Mn2GaB (Pmn21) | DFT (LDA) | electronic DOS in a window of about ±0.2 eV centered on the Fermi energy 0.813 states/eV per atom | electron spin polarization in an energy window around E$_{F}$ -2.81 % | maximum local spin moment 1.978 Bohr magnetons
Sc2In2AlN5 (Cm) | PET-OMat-S+D3(BJ) (machine-learned potential) | average volume per atom 11.2 Å3/atom
Ti$_{2}$NbN$_{3}$ (P$\bar{3}$m1, no. 164), ε_[0001] = -0.75%, uniaxial | DFT-PBE | average volume per atom 10.0 Å3/atom
MgZnGeO$_{4}$ (Imma, no. 74) | DFT-PBEsol | length of lattice vector a 5.874 Å | b 5.893 Å | cell length c 8.564 Å | mass per unit volume 5.071 g/cm3 | average nearest-neighbor distance 1.937 Å | shortest O–X distance (X in the first shell) 1.871 Å
Ga$_{3}$AlN$_{4}$ (Pm, no. 6), (001) plane strained biaxially by -2.25% | HSE06@PBE | calculated energy gap 3.66 eV; vs experimental value: Al0.25Ga0.75N (alloy): optical gap 4.2 eV (film, nanostructure, 10 K, approximate absorption edge, waveguide layer in GaN quantum dot heterostructure, photoluminescence excitation)
Ni$_{6}$MgAlC$_{2}$ (P4/mmm, no. 123), (001) plane strained biaxially by +1.5% | DFT-PBE | average volume per atom 11.2 Å3/atom
ZrTi3O8 (Cmmm) | DFT (LDA) | formation energy from the elements -3.46 eV/atom
SrZrPt$_{2}$Bi$_{2}$ (R3m, no. 160), (0001) plane strained biaxially by +0.75% | DFT-PBEsol | average volume per atom 25.3 Å3/atom
BaPbZr$_{2}$O$_{6}$ (P4/mmm, no. 123), ε_[110] = -4.5%, uniaxial | DFT (LDA) | length of lattice vector a 4.091 Å | cell length c 8.331 Å | mass per unit volume 7.437 g/cm3 | average nearest-neighbor distance 2.203 Å | shortest Zr–X distance (X in the first shell) 2.045 Å | longest Zr–neighbour distance in the first coordination sphere 2.104 Å
Al2S3 (R-3c), +1.5% biaxial strain in the (0001) plane | DFT-PBE | lowest ω$_{opt}$(Γ) (< 0 if imaginary) 162.2 cm⁻¹ | ⟨ε$_{∞}$⟩ 7.263
TaSnS$_{2}$Se$_{2}$ (C2/m, no. 12) | PBE+D3(BJ) | electronic DOS in a window of about ±0.2 eV centered on the Fermi energy 0.341 states/eV per atom
Cs$_{6}$OCl$_{4}$ (R$\bar{3}$c, no. 167) | HSE06@PBE | calculated energy gap 3.34 eV